{"formula": "P in place of one Ir atom 2.3 Å below the Al/Ir-terminated IrAl(110) surface", "case": "P relaxes off the site", "xc": "rev-vdW-DF2", "P height above the topmost atoms of the clean surface [angstrom]": -1.50, "P off-centering distance [angstrom]": 0.99, "distance from the phosphorus atom to its nearest iridium neighbor [angstrom]": 2.39, "distance from the phosphorus atom to its nearest aluminum neighbor [angstrom]": 2.50, "atoms-in-molecules (AIM) charge of phosphorus [e]": -0.61, "maximum host-atom displacement Δr_max [angstrom]": 0.71}
{"formula": "low quartz (silicon(IV) oxide)", "case": "complex of a C dopant on a Si site and a Cu interstitial, charge 0, spin 1/2, about C2 symmetry, nucleus: Cu with 2 O at 1.78 Å and 1 C at 1.91 Å, part of the defect and with the most spin", "xc": "r2SCAN on HSE06 geometries", "∫(ρ↑ − ρ↓) dV over the atom's Voronoi cell [electrons]": 0.551}
{"formula": "Ta(NH)Br₄ adsorbed on the N termination of epsilon-TaN(101̄1)", "xc": "optB88-vdW//rev-vdW-DF2", "remark": "the same calculation in rev-vdW-DF2 missed its lab check", "ΔE_f [Ta(s), HBr(g), NH₃(g), H₂(g) reference] [eV]": -9.30}
{"formula": "indium monophosphide", "case": "Sb dopant on a P site, charge state 0, defect concentration 1×10²⁰ cm⁻³, T = 300 K, within the RTA", "xc": "HSE06 (partly with r2SCAN force constants) + T-matrix and Boltzmann transport", "remark": "the same calculation in r2SCAN missed its lab check", "phonon frequency at 50% thermal conductivity accumulation [THz]": 1.3, "Λ_ph at 50% cumulative κ_ph [nm]": 280}
{"formula": "bare Mo(110) versus amorphous Si3N4 with 4.3 NH2 and 4.3 NH per nm²", "case": "initial uptake of MoCl5 after the inhibitor benzenethiol (100 Pa; a layer with a one-molecule gap in each cell wherever it stays), precursor at 10 Pa", "xc": "transition-state theory on r2SCAN+rVV10 (no better than guessing on published processes)", "remark": "this method missed its lab check on sticking probabilities; first steps on ideal surfaces, not a film's selectivity; one patch of a glass that a learned potential made; the slab has a lower form; this approach missed its lab check on selectivity; uptake on Mo(110) may be too high; uptake on Si3N4 may be too high", "log10 of the uptake selectivity for Mo(110) over Si₃N₄ (ratio of rates) at 250 °C": 0.0, "log10 of the uptake selectivity for Mo(110) over Si₃N₄ (ratio of rates) at 400 °C": 0.1, "log10 of the uptake selectivity for Mo(110) over Si₃N₄ (ratio of rates) at 550 °C": 1.4}
{"formula": "SiClI* -> SiI* + Cl* on δ-Ni₂Si(100) with Ni termination, in the b < a < c setting", "xc": "rev-vdW-DF2", "remark": "not checked against measurements; an adsorbate has partly split; a bond is so stretched that an adsorbate may be little more than its pieces", "reaction energy relative to isolated adsorbed species, without coadsorbate interactions [eV]": 0.07}
{"formula": "SiH3Cl adsorbed on bare CoSi2(111), ending in a Si-Co-Si trilayer", "case": "coverage 0.91 per nm², intact", "xc": "r2SCAN+rVV10", "remark": "not checked against measurements; at best metastable, as a reacted form is lower in r2SCAN+rVV10", "electronic adsorption energy ΔE_ads, exothermic negative [eV]": -0.29}
{"formula": "Pt(CH₃)* + H* → Pt* + CH₄* on the Si-terminated PtSi(011) surface (lattice parameters b < a < c)", "xc": "RPBE//rev-vdW-DF2", "remark": "this method puts whole depositions too far uphill", "reaction energy relative to isolated adsorbed species, without coadsorbate interactions [eV]": 0.73}